Simulation summary

hybrid DFT (HSE06) gives Hf on Al's site next to interstitial O in alpha-Al2O3 (R-3c) (charge 0, spin 1/2, about C1 symmetry, nucleus: Al with 6 O at 1.83 to 2.03 Å, 1.91 Å from the atom with the most spin) (remark: this charge is never the stable one) an aluminum-27 nuclear quadrupole coupling eQV_zz/h of 4.83 MHz, an EFG asymmetry parameter η of 0.82, an integrated spin magnetization in the atom's Voronoi volume of -0.004 electrons, an integrated s spin density inside the atomic PAW sphere of -0.001 electrons, an integrated p spin density inside the atomic PAW sphere of -0.002 electrons and a d-projected spin magnetization within the atom's PAW sphere of -0.001 electrons.

DD-PBE0 on HSE06 geometries predicts that Zn on Al's site next to interstitial H in wurtzite AlN (P63mc) (charge +1, spin 1/2, about Cs symmetry, nucleus: Al with 4 N at 1.87 to 1.90 Å, 1.9 Å from the atom with the most spin, mean of 2 alike) has an aluminum-27 nuclear quadrupole coupling eQV_zz/h of 3.41 MHz and an integrated spin magnetization in the atom's Voronoi volume of -0.002 electrons.